According to r2SCAN meta-GGA, Sr4MgRh3O12 (Im-3m) has a stiffness matrix element C11 of 244 GPa, a stiffness matrix element C12 of 106 GPa and a stiffness matrix element C44 of 79.0 GPa. According to r2SCAN meta-GGA, Nb3Cr3C (Fd-3m) has a stiffness matrix element C11 of 433 GPa, a stiffness matrix element C12 of 159 GPa and a stiffness matrix element C44 of 131 GPa. At the r2SCAN meta-GGA level, CaNi6In6 (Immm) shows a stiffness matrix element C11 of 185 GPa, a stiffness matrix element C12 of 68.4 GPa, a stiffness matrix element C13 of 76.6 GPa, a stiffness matrix element C22 of 230 GPa, a stiffness matrix element C23 of 62.6 GPa and a stiffness matrix element C33 of 193 GPa. At the r2SCAN meta-GGA level, CaMgPt2Al2 (P-3m1) shows a stiffness matrix element C11 of 185 GPa, a stiffness matrix element C12 of 77.3 GPa, a stiffness matrix element C13 of 52.3 GPa, a stiffness matrix element C33 of 73.9 GPa, a stiffness matrix element C44 of 31.7 GPa and a stiffness matrix element C14 of 2.9 GPa. According to r2SCAN meta-GGA, SrPt4In6 (I-42m) has a stiffness matrix element C11 of 175 GPa, a stiffness matrix element C12 of 54.0 GPa, a stiffness matrix element C13 of 68.6 GPa, a stiffness matrix element C33 of 183 GPa, a stiffness matrix element C44 of 46.7 GPa and a stiffness matrix element C66 of 34.2 GPa. According to r2SCAN+rVV10, PtInTe4 (C2/m) has a stiffness matrix element C44 of 36.0 GPa, a stiffness matrix element C55 of 26.1 GPa, a stiffness matrix element C66 of 12.7 GPa, a stiffness matrix element C15 of -19.5 GPa, a stiffness matrix element C25 of 4.6 GPa and a stiffness matrix element C35 of -16.1 GPa. According to r2SCAN+rVV10, C12H17ClN4O (P-1) has a stiffness matrix element C44 of 9.5 GPa, a stiffness matrix element C55 of 2.9 GPa, a stiffness matrix element C66 of 7.6 GPa, a stiffness matrix element C14 of -2.8 GPa, a stiffness matrix element C15 of 0.6 GPa and a stiffness matrix element C16 of -5.0 GPa. According to r2SCAN meta-GGA, Ba3Mg4Au4 (Immm) has a stiffness matrix element C44 of 12.9 GPa, a stiffness matrix element C55 of 14.4 GPa and a stiffness matrix element C66 of 34.4 GPa. According to r2SCAN meta-GGA, Ba2Sr3InAl5 (P-6m2) has a stiffness matrix element C11 of 56.5 GPa, a stiffness matrix element C12 of 9.9 GPa, a stiffness matrix element C13 of 22.0 GPa, a stiffness matrix element C33 of 64.7 GPa and a stiffness matrix element C44 of 12.1 GPa. At the r2SCAN meta-GGA level, La3RhIn3Sn2 (P-62m) shows a stiffness matrix element C11 of 105 GPa, a stiffness matrix element C12 of 38.5 GPa, a stiffness matrix element C13 of 42.2 GPa, a stiffness matrix element C33 of 117 GPa and a stiffness matrix element C44 of 55.1 GPa. According to r2SCAN meta-GGA, Co2Pd2AsP (P4mm) has a stiffness matrix element C11 of 259 GPa, a stiffness matrix element C12 of 137 GPa, a stiffness matrix element C13 of 128 GPa, a stiffness matrix element C33 of 332 GPa, a stiffness matrix element C44 of 50.8 GPa and a stiffness matrix element C66 of 72.4 GPa. According to r2SCAN meta-GGA, Co2Ni5 (C2/c) has a stiffness matrix element C46 of -0.4 GPa. At the r2SCAN+rVV10 level, TlAuCl3 (C2/m) shows a stiffness matrix element C11 of 28.7 GPa, a stiffness matrix element C12 of 10.8 GPa, a stiffness matrix element C13 of 14.3 GPa, a stiffness matrix element C22 of 43.9 GPa, a stiffness matrix element C23 of 9.1 GPa and a stiffness matrix element C33 of 19.8 GPa. At the r2SCAN+rVV10 level, rock-salt CaSe shows a stiffness matrix element C11 of 123 GPa, a stiffness matrix element C12 of 19.2 GPa and a stiffness matrix element C44 of 29.8 GPa. At the r2SCAN meta-GGA level, Sr3Au8Sn3 (Pnnm) shows a stiffness matrix element C44 of 24.3 GPa, a stiffness matrix element C55 of 24.0 GPa and a stiffness matrix element C66 of 21.4 GPa. At the r2SCAN meta-GGA level, NdFe4Al8 (I4/mmm) shows a stiffness matrix element C11 of 261 GPa, a stiffness matrix element C12 of 24.1 GPa, a stiffness matrix element C13 of 40.4 GPa, a stiffness matrix element C33 of 252 GPa, a stiffness matrix element C44 of 67.4 GPa and a stiffness matrix element C66 of 73.8 GPa. At the r2SCAN+rVV10 level, C4H7BrINS2 (Cc) shows a stiffness matrix element C44 of 4.8 GPa, a stiffness matrix element C55 of 5.4 GPa, a stiffness matrix element C66 of 10.7 GPa, a stiffness matrix element C15 of 0.9 GPa, a stiffness matrix element C25 of -0.3 GPa and a stiffness matrix element C35 of 0.1 GPa. At the r2SCAN meta-GGA level, Y2Al3 (Fdd2) shows a stiffness matrix element C44 of 49.8 GPa, a stiffness matrix element C55 of 51.3 GPa and a stiffness matrix element C66 of 44.0 GPa. At the r2SCAN+rVV10 level, Cu3Te4 (C2/m) shows a stiffness matrix element C44 of 15.6 GPa, a stiffness matrix element C55 of 12.8 GPa, a stiffness matrix element C66 of 11.0 GPa, a stiffness matrix element C15 of -8.6 GPa, a stiffness matrix element C25 of 1.6 GPa and a stiffness matrix element C35 of -8.4 GPa. At the r2SCAN meta-GGA level, MgAg3Au2 (Cmmm) shows a stiffness matrix element C44 of 42.7 GPa, a stiffness matrix element C55 of 42.5 GPa and a stiffness matrix element C66 of 49.4 GPa. According to r2SCAN meta-GGA, YRhAg2 (I4/mmm) has a stiffness matrix element C11 of 155 GPa, a stiffness matrix element C12 of 126 GPa, a stiffness matrix element C13 of 77.9 GPa, a stiffness matrix element C33 of 149 GPa, a stiffness matrix element C44 of 51.6 GPa and a stiffness matrix element C66 of 77.7 GPa. At the r2SCAN meta-GGA level, AgGaAl4 (P21/m) shows a stiffness matrix element C44 of 26.0 GPa, a stiffness matrix element C55 of 29.6 GPa, a stiffness matrix element C66 of 30.4 GPa, a stiffness matrix element C15 of -7.5 GPa, a stiffness matrix element C25 of 7.2 GPa and a stiffness matrix element C35 of 3.4 GPa. At the r2SCAN meta-GGA level, PbCuAsO4 (P-1) shows a stiffness matrix element C45 of -6.4 GPa, a stiffness matrix element C46 of -0.8 GPa and a stiffness matrix element C56 of 2.0 GPa. At the r2SCAN meta-GGA level, Zr3Ti2Al4 (C2/m) shows a stiffness matrix element C46 of 7.5 GPa.